Relaxed structures from a DFT study of the step C5H5* + H* → CpH (earlier: CpH dissociates at a bond to H) on bare Mo(110)

They can include metastable forms, forms that only their symmetry keeps from distorting, and reference structures, such as a clean host or a free molecule. Many lattices were held, and may come from another functional. Learned potentials proposed many of the starting structures, and made any amorphous part.

A slab (5 C, 6 H and 64 Mo atoms), relaxed in r2SCAN+rVV10 with the first 32 atoms held:
75
Lattice="10.8912 0 0 -3.6304 10.2683 0 0 0 19" pbc="T T F"
Mo 0.908 1.284 4.75
Mo 3.63 1.284 4.75
Mo 6.353 1.284 4.75
Mo 9.076 1.284 4.75
Mo 0 3.851 4.75
Mo 2.723 3.851 4.75
Mo 5.446 3.851 4.75
Mo 8.168 3.851 4.75
Mo -0.908 6.418 4.75
Mo 1.815 6.418 4.75
Mo 4.538 6.418 4.75
Mo 7.261 6.418 4.75
Mo -1.815 8.985 4.75
Mo 0.908 8.985 4.75
Mo 3.63 8.985 4.75
Mo 6.353 8.985 4.75
Mo 0 0 6.973
Mo 2.723 0 6.973
Mo 5.446 0 6.973
Mo 8.168 0 6.973
Mo -0.908 2.567 6.973
Mo 1.815 2.567 6.973
Mo 4.538 2.567 6.973
Mo 7.261 2.567 6.973
Mo -1.815 5.134 6.973
Mo 0.908 5.134 6.973
Mo 3.63 5.134 6.973
Mo 6.353 5.134 6.973
Mo -2.723 7.701 6.973
Mo 0 7.701 6.973
Mo 2.723 7.701 6.973
Mo 5.446 7.701 6.973
Mo 0.898 1.288 9.214
Mo 3.623 1.272 9.196
Mo 6.341 1.289 9.208
Mo 9.054 1.294 9.207
Mo 2.733 3.845 9.208
Mo -0.002 3.853 9.179
Mo 5.454 3.863 9.189
Mo 8.172 3.856 9.189
Mo -0.901 6.416 9.206
Mo 1.833 6.402 9.212
Mo 4.542 6.425 9.195
Mo 7.274 6.441 9.173
Mo -1.81 8.989 9.216
Mo 0.917 8.979 9.207
Mo 3.631 8.984 9.181
Mo 6.341 8.985 9.203
Mo 1.733 2.568 11.31
Mo 9.926 2.598 11.321
Mo -1.786 5.127 11.308
Mo 0.898 5.112 11.321
Mo 6.335 5.118 11.333
Mo -0.007 7.704 11.334
Mo 2.738 7.682 11.322
Mo 5.428 7.739 11.303
Mo 8.171 7.685 11.309
Mo -0.904 10.218 11.333
Mo 1.828 10.216 11.297
Mo 4.54 10.265 11.318
Mo 10.882 0.012 11.357
Mo 4.516 2.525 11.406
Mo 7.246 2.616 11.438
Mo 3.671 5.129 11.432
H 1.45 0.883 12.457
C 6.457 3.985 13.386
C 5.231 4.847 13.383
C 5.982 2.59 13.488
C 4.079 3.928 13.483
C 4.554 2.583 13.659
H 6.596 1.787 13.888
H 3.112 4.235 13.877
H 7.313 4.304 13.974
H 5.239 5.761 13.97
H 3.984 1.778 14.101

A slab (5 C, 6 H and 64 Mo atoms), relaxed in rev-vdW-DF2 with the first 32 atoms held:
75
Lattice="10.8912 0 0 -3.6304 10.2683 0 0 0 19" pbc="T T F"
Mo 0.908 1.284 4.75
Mo 3.63 1.284 4.75
Mo 6.353 1.284 4.75
Mo 9.076 1.284 4.75
Mo 0 3.851 4.75
Mo 2.723 3.851 4.75
Mo 5.446 3.851 4.75
Mo 8.168 3.851 4.75
Mo -0.908 6.418 4.75
Mo 1.815 6.418 4.75
Mo 4.538 6.418 4.75
Mo 7.261 6.418 4.75
Mo -1.815 8.985 4.75
Mo 0.908 8.985 4.75
Mo 3.63 8.985 4.75
Mo 6.353 8.985 4.75
Mo 0 0 6.973
Mo 2.723 0 6.973
Mo 5.446 0 6.973
Mo 8.168 0 6.973
Mo -0.908 2.567 6.973
Mo 1.815 2.567 6.973
Mo 4.538 2.567 6.973
Mo 7.261 2.567 6.973
Mo -1.815 5.134 6.973
Mo 0.908 5.134 6.973
Mo 3.63 5.134 6.973
Mo 6.353 5.134 6.973
Mo -2.723 7.701 6.973
Mo 0 7.701 6.973
Mo 2.723 7.701 6.973
Mo 5.446 7.701 6.973
Mo 0.898 1.286 9.208
Mo 3.622 1.272 9.192
Mo 6.341 1.29 9.205
Mo 9.054 1.294 9.203
Mo 2.734 3.845 9.204
Mo -0.001 3.852 9.175
Mo 5.453 3.862 9.182
Mo 8.172 3.855 9.184
Mo -0.902 6.415 9.201
Mo 1.833 6.402 9.207
Mo 4.541 6.425 9.19
Mo 7.274 6.439 9.168
Mo -1.81 8.988 9.211
Mo 0.916 8.978 9.201
Mo 3.631 8.984 9.177
Mo 6.341 8.985 9.198
Mo 10.88 0.013 11.349
Mo 1.731 2.567 11.305
Mo 9.925 2.598 11.317
Mo -1.787 5.13 11.303
Mo 0.9 5.113 11.316
Mo 6.333 5.114 11.321
Mo -0.006 7.703 11.329
Mo 2.738 7.681 11.319
Mo 5.431 7.738 11.297
Mo 8.169 7.688 11.304
Mo -0.898 10.217 11.328
Mo 1.828 10.214 11.293
Mo 4.537 10.267 11.313
Mo 4.516 2.528 11.393
Mo 7.249 2.612 11.43
Mo 3.666 5.131 11.422
H 1.455 0.88 12.462
C 6.461 3.987 13.375
C 5.231 4.853 13.371
C 5.983 2.588 13.477
C 4.075 3.932 13.471
C 4.55 2.58 13.647
H 6.6 1.778 13.885
H 3.102 4.24 13.873
H 7.323 4.308 13.969
H 5.239 5.773 13.964
H 3.977 1.772 14.1

A slab (5 C, 6 H and 64 Mo atoms), relaxed in PBEsol with the first 32 atoms held:
75
Lattice="10.8912 0 0 -3.6304 10.2683 0 0 0 19" pbc="T T F"
Mo 0.908 1.284 4.75
Mo 3.63 1.284 4.75
Mo 6.353 1.284 4.75
Mo 9.076 1.284 4.75
Mo 0 3.851 4.75
Mo 2.723 3.851 4.75
Mo 5.446 3.851 4.75
Mo 8.168 3.851 4.75
Mo -0.908 6.418 4.75
Mo 1.815 6.418 4.75
Mo 4.538 6.418 4.75
Mo 7.261 6.418 4.75
Mo -1.815 8.985 4.75
Mo 0.908 8.985 4.75
Mo 3.63 8.985 4.75
Mo 6.353 8.985 4.75
Mo 0 0 6.973
Mo 2.723 0 6.973
Mo 5.446 0 6.973
Mo 8.168 0 6.973
Mo -0.908 2.567 6.973
Mo 1.815 2.567 6.973
Mo 4.538 2.567 6.973
Mo 7.261 2.567 6.973
Mo -1.815 5.134 6.973
Mo 0.908 5.134 6.973
Mo 3.63 5.134 6.973
Mo 6.353 5.134 6.973
Mo -2.723 7.701 6.973
Mo 0 7.701 6.973
Mo 2.723 7.701 6.973
Mo 5.446 7.701 6.973
Mo 7.276 6.442 9.144
Mo 0.897 1.287 9.184
Mo 3.62 1.27 9.168
Mo 6.339 1.289 9.181
Mo 9.053 1.295 9.18
Mo 2.734 3.844 9.18
Mo -0.001 3.853 9.153
Mo 5.455 3.864 9.153
Mo 8.173 3.856 9.16
Mo -0.901 6.415 9.178
Mo 1.834 6.402 9.185
Mo 4.542 6.426 9.166
Mo -1.81 8.988 9.187
Mo 0.916 8.978 9.179
Mo 3.631 8.985 9.155
Mo 6.341 8.985 9.174
Mo -1.786 5.128 11.249
Mo -2.719 7.688 11.25
Mo 5.43 7.738 11.244
Mo 1.827 10.212 11.241
Mo 10.879 0.014 11.291
Mo 4.517 2.528 11.345
Mo 1.73 2.565 11.253
Mo 9.927 2.598 11.264
Mo 0.898 5.115 11.26
Mo 6.334 5.115 11.268
Mo -0.004 7.703 11.273
Mo 2.738 7.681 11.265
Mo -0.9 10.217 11.274
Mo 4.537 10.267 11.258
Mo 7.246 2.617 11.38
Mo 3.672 5.129 11.373
H 1.443 0.883 12.376
C 6.454 3.976 13.283
C 5.223 4.842 13.28
C 5.974 2.577 13.376
C 4.068 3.918 13.369
C 4.542 2.567 13.562
H 6.593 1.766 13.785
H 3.092 4.227 13.772
H 7.303 4.294 13.9
H 5.232 5.749 13.896
H 3.974 1.767 14.039
